Simulation summary

| formula | space group | theory | calculated density [g cm⁻³] | E_hull (compound itself excluded from the hull) [meV per atom] | crystal binding energy relative to isolated atoms [eV per atom] | total density of states (TDOS) at E_F [per eV per atom] |
|---|---|---|---|---|---|---|
| Pd₄Lu₅Si₆ | #71 | r²SCAN | 9.14 | -31 | 5.38 | 0.24 |